Calculated properties

We ran TASK on oxygen vacancy near the a-ZrO₂/a-Al₂O₃ interface (at a depth of 0.1 Å in amorphous Al₂O₃ from interface 1, with 1 Al and 2 Zr nearest neighbors) (remark: one site in one model; the glass itself may hold the carrier; the same calculation in HSE06 missed its lab check) and found that its (-1/-2) charge transition level above the a-ZrO₂ VBM is 4.60 eV.